alpha-cristobalite SiO$_2$ (101) surface, single silanol coverage 4.9 /nm², reaction O-MoCl4* + AlMe3 → O-MoMeCl3* + AlMe2Cl (ligand swap with a co-reactant; following O-H* + MoCl5 → O-MoCl4* + HCl; the grafted Mo is bonded to one O of the surface), 1.63 nm² supercell; RPBE//r2SCAN+rVV10 (remark: not checked against measurements; no saddle was found; the barrier from the intact adsorbed state is unknown); overall barrier (largest rise from any state to a later one, desorption included): 0.00 eV